Simulation summary

DFT-PBE gives CaGaGeH (space group P3m1) a lowest optical-branch frequency at the BZ center (negative for an imaginary mode) of 133.4 cm⁻¹. SevenNet-0 (machine-learned potential) gives Cu2Zn3O5 (space group R3m) a lowest optical-branch frequency at the BZ center (negative for an imaginary mode) of 41.83 cm⁻¹. DFT-PBEsol gives B2 ZnAu (space group No. 221) (-3.6% biaxial strain parallel to (001)) a lowest optical-branch frequency at the BZ center (negative for an imaginary mode) of 135.5 cm⁻¹. PET-OMat-S (machine-learned potential) gives Al2InLa2Sb (space group No. 44) a lowest optical-branch frequency at the BZ center (negative for an imaginary mode) of -61.84 cm⁻¹. PET-MAD-S 1.6+D3(BJ) (machine-learned potential) predicts that Sb2Te3 (space group No. 166) has a lowest optical-branch frequency at the BZ center (negative for an imaginary mode) of 51.85 cm⁻¹. DFT (LDA) predicts that SnGeS2Se2 (space group No. 6) has a lowest optical-branch frequency at the BZ center (negative for an imaginary mode) of 76.03 cm⁻¹. DFT (r2SCAN) predicts that ZrN (space group No. 194) (under uniaxial strain of -1% in the [1-100] direction) has a lowest optical-branch frequency at the BZ center (negative for an imaginary mode) of 174.8 cm⁻¹. MACE-MPA-0 (machine-learned potential) gives InSc2GaN4 (space group No. 139) a lowest optical-branch frequency at the BZ center (negative for an imaginary mode) of -95.45 cm⁻¹.